formula & system & theory & remark & result \\
\hline
clean GaAs(110) surface & Zr atom (bonded to 3 N and 5 C, and to As of the surface) of intact adsorbed ZrCp(NMe2)3, surface concentration Γ = 0.74 nm⁻² & r2SCAN ΔSCF on r2SCAN+rVV10 geometries & its lab check passed, but had no case like this; its calibration, in a metal, may not carry over; less sure for a transition metal in a compound & E_B(Zr 3d5/2) (adsorbate-free surface E_vac = 0, calibrated to one experimental line) 185.87 eV \\
bilayer of HfSSe (S-Hf-Se from the bottom) on HfSSe (Se-Hf-S from the bottom) in AcB CbA stacking & stacking order: bottom → top, anions: uppercase & rev-vdW-DF2 & not checked against measurements & frequency of the shearing vibration between rigid layers 9.0 cm-1; rigid-layer compressional mode frequency 27.9 cm-1 \\
gaseous GaMe2(StBu) & name: (tert-butanethiolato)dimethylgallium & binary-encounter-Bethe (BEB) theory on G0W0 levels//ωB97X-D3(BJ) & not checked against measurements & total electron impact ionisation cross-section at 70 eV 25.7 Å²; total electron impact ionisation cross-section at 100 eV 24.7 Å²; total electron impact ionisation cross-section at 200 eV 19.4 Å²; total electron impact ionisation cross-section at 500 eV 11.4 Å²; total electron impact ionisation cross-section at 1000 eV 6.99 Å² \\
reaction Mo(cyclo[CCHCHCHCHCH])(C6H6)* → Mo(C6H6)* + cyclo[CCHCHCHCHCH]* on Mo/N-terminated β-Mo2N(001) & - & harmonic transition-state theory on RPBE//rev-vdW-DF2 & an adsorbate's ring lies on the surface, and has nearly left its metal; a much lower path may exist & log10 of the forward rate constant in s⁻¹ at 200 °C -9.0; log10 of the forward rate constant in s⁻¹ at 300 °C -5.2; log10 of the forward rate constant in s⁻¹ at 400 °C -2.5 \\
first transition state of Si-Ge bond breaking in the wet etching of SiGe by aqueous NH2O⁻ (cluster model Si(GeH3)3-GeH3) & 3 further explicit waters, etchant at 1 mol/L, associative path; at this point: Si-O forms & B3LYP-D4/C-PCM & - & Si(central)–Ge(leaving) bond length 2.385 Å; imag. freq. (abs. value) 76 cm-1; forming Si–O bond distance 2.459 Å; angle between the incoming and leaving groups at the reaction center 80 ° \\
V_O in a-In-Si-O (In:Si = 14:1) & Fermi level at the conduction band edge, relative to ½O2 & HSE06 & a learned potential made the glass; not checked against measurements & site-to-site standard deviation of the formation energy in charge state +2 0.71 eV \\
non-crystalline In–Ga–Zn oxide with [In]:[Ga]:[Zn] = 2:1:3 & In atom (bonded to 5 O; 2.28 Å from the defect) at an O vacancy (charge +2; the missing O was bonded to 3 In and 1 Zn; nearest metals In at 2.3 Å, In at 2.3 Å, In at 2.4 Å, Zn at 2.8 Å and Zn at 3.3 Å) & r2SCAN & not checked against measurements; a learned potential made the glass; without the cell's charged background, about 0.2 eV higher per unit of positive charge; with the core hole its sign may differ & In 1s BE shift (initial state only) vs. mean In BE of the defect-free film 0.24 eV; In 1s binding energy shift without final-state effects, relative to the same atom in the absence of the defect 0.35 eV \\
clean GaN(10-10) surface & C atom (in CH3; bonded to 3 H, and to Ga of the surface; one of 2 alike) of reacted AlMe3 (split into CH3Al (on Ga and N) and 2 × CH3 (on Ga)), surface concentration Γ = 1.01 nm⁻² & r2SCAN ΔSCF on r2SCAN+rVV10 geometries & not checked against measurements; other products may be lower & ΔE_B(C 1s) relative to gaseous Me3Al (reference C bound to 3 H and Al) -1.05 eV; initial-state component of the C 1s chemical shift with respect to C with one Al and 3 H neighbours in trimethylaluminium vapour 0.72 eV; final-state effect on the carbon 1s binding-energy shift relative to carbon bonded to 3 H and Al in gas-phase TMA -1.77 eV \\
aqueous cleavage of the Si-H bond of Si(OSiH3)2(SiH3)-H (a cluster model of silicon's native oxide) by acid hydrolysis with H3O⁺ & with 3 extra water molecules treated explicitly, 1 mol L⁻¹ etchant, direct pathway involving no adduct & r2SCAN-D4/SMD//B3LYP-D4 & this method missed its lab check; probably too high, as the hydronium must stay beside the bond & Gibbs energy of activation at 25 °C taken as the largest increase from the reactants or any preceding minimum 105.0 kJ mol⁻¹; log10(k_Eyring/s⁻¹) per bond at 25 °C with 1 mol/L etchant -5.6 \\
rearranged form of amorphous HfO2 with F, then modified (added HF: 0.8 per nm²) & recoil ejection of H from the surface, kick along the outward normal to the H atom, which has 1 H-O bond to the surface and lies 2.64 Å below the highest atom, 1.19 nm² cell at 0 K & RPBE on r2SCAN geometries & not checked against measurements; a learned potential made the glass & rigid dissociation energy for loss of neutral H (no atoms relaxed) 5.11 eV \\
diamond-cubic Ge & vacancy-F pair (V_Ge–F_i), minimum-energy configuration at every charge state & DD-r2SCAN & - & min eig(P_ij), elastic dipole tensor, q = +1, E_F − E_VBM = 0 (positive for expansion) -7.6 eV; intermediate principal value of the force dipole tensor (elastic dipole, positive for dilation of the crystal) in the +1 charge state, E_F at the valence band top -1.9 eV; maximum principal elastic dipole, charge +1, E_F − E_VBM = 0 (positive for expansion) 7.2 eV \\
GaF3(01-12) plus one GaF3 unit & reaction Ga* + 3 F* + 3 HCOOH(g) → Ga(HCOO)3(g) + 3 HF(g) at the added Ga atom (originally bonded to 6 F), lateral cell area of 2.01 nm² & r2SCAN+rVV10 & this method missed its lab check on which materials etch & overall reaction energy, normalised to the number of atoms removed 2.27 eV \\
homogeneous gas reaction in which MoHF5 and BH3 swap ligands to yield MoH2F4 and BH2F & - & r2SCAN-D4//ωB97X-D3(BJ) & not checked against measurements; a species has a lower, rearranged form & ΔH of reaction at 298 K -74.5 kJ mol⁻¹ \\
indium gallium oxide (amorphous, 1 In per 5 Ga) & O atom (neighbours Ga at 1.90 Å (which has 4 O), Ga at 1.91 Å (4 O), In at 2.12 Å (5 O); 2.14 Å from the defect) at an O vacancy holding one H (charge +1; as H on metal; the missing O was bonded to 1 In and 2 Ga; nearest metals Ga at 1.7 Å, Ga at 1.8 Å, In at 2.6 Å, Ga at 3.3 Å and In at 3.7 Å) & LAK on r2SCAN geometries & such values missed their lab check; a learned potential made the glass & oxygen-17 quadrupolar coupling C_Q 6.46 MHz; quadrupole asymmetry parameter η 0.28 \\
Mg_Al at the Σ11 (113)[1-10] symmetric tilt boundary in L1_2-ordered Al3Sc & ground-state solute position, one solute per 1.11 nm² of boundary & r2SCAN & - & distance between the magnesium solute and its closest aluminum neighbor 2.93 Å; distance between the magnesium solute and its closest scandium neighbor 2.94 Å; Bader charge of the Mg solute 1.33 e; Voronoi volume of the Mg solute 19.1 Å3 \\
Si2H6* → 2 SiH3* on F-precovered Mo(110) (7.1 F/nm²) & simulation cell of 1.12 nm² in the surface plane & RPBE//rev-vdW-DF2 & the layer rearranges into a higher form than its reference, and a lower one may exist; an adsorbate has partly split; an adsorbed state may be short-lived; it may split as it lands; no saddle, and the path may rise further; the top lies below the separated reactants or products & ΔE_max of the proposed path vs. adsorbed reactant 0.34 eV \\